At the ωB97M-V//r2SCAN+rVV10 level, the reaction O-Hf(OiPr)3* + H2O → O-Hf(OH)(OiPr)2* + iPrOH (co-reactant's ligand exchange; following O-H* + Hf(OiPr)4 → O-Hf(OiPr)3* + iPrOH; the grafted Hf is bonded to one O and one OH of the surface) on α-cristobalite SiO2(101) surface with a single-silanol density of 4.9 nm⁻² (1.63 nm² slab cell) (remark: not checked against measurements; the reference surface relaxed to a lower form) shows an E_ads of the unreacted molecule (negative = bound) of -0.87 eV, an energy change on going from the separated reactants to the separated products of 0.20 eV, an energy of reaction from isolated reactants to adsorbed products, before any product desorbs of -0.73 eV and a desorption energy of the gaseous product of 0.92 eV.
At the r2SCAN+rVV10 level, the etch step (*Si)3Si(OH) + HF(g) → (*Si)2SiF(OH) + *SiH (HF breaking the Si-Si back bond) on Si(111):H (1 H per top Si) (periodic slab with a lateral area of 1.15 nm²) (remark: not checked against measurements) shows an adsorption energy ΔE_ads of the unreacted species (more negative = more strongly bound) of -0.44 eV and an energy of the product state with respect to the non-interacting reactants of -0.56 eV.
At the RPBE//r2SCAN+rVV10 level, the reaction SiH2Cl2(g) → SiH2Cl* + Cl* (dissociative adsorption) at the two atoms of one dimer (bare Si and bare Si) on otherwise H-covered Si(001)-2×1, with one Ge atom in the nearest like top site that isn't bonded to the site (2.36 nm² cell) (remark: not checked against measurements) shows an E_ads of the unreacted molecule (negative = bound) of 0.13 eV and an overall reaction energy, from the separated reactants to the product of -1.61 eV.
At the r2SCAN+rVV10 level, the etch step (*N)3Si(NH2) + HF(g) → (*N)3SiF + NH3(g) (HF replacing NH2) on (10-10)-oriented β-Si3N4 covered by NH2 and NH species at respective areal densities of 4.5 and 4.5 per nm² (periodic slab with a lateral area of 1.32 nm²) (remark: not checked against measurements) shows an adsorption energy ΔE_ads of the unreacted species (more negative = more strongly bound) of -0.88 eV, a ΣE(isolated products) − ΣE(isolated reactants) of -1.03 eV, a reaction energy from separated reactants to separated products at the most favorable site found of -1.14 eV, a ΔE_rxn from isolated reactants to adsorbed products (before desorption) of -1.44 eV and a desorption energy of the gas-phase product of 0.41 eV.
At the HSE06-D3(BJ)//r2SCAN+rVV10 with a ωB97M-V cluster correction level, the etch step (*Ge)2(*GeH)GeH + H2O(g) → (*Ge)2GeH(OH) + *GeH2 (H2O breaking the Ge-Ge dimer bond) on H-terminated Ge(100)-(2×1) (one H per dimer atom) (periodic slab with a lateral area of 1.28 nm²) (remark: not checked against measurements) shows an adsorption energy ΔE_ads of the unreacted species (more negative = more strongly bound) of -0.19 eV and an energy of the product state with respect to the non-interacting reactants of 0.03 eV.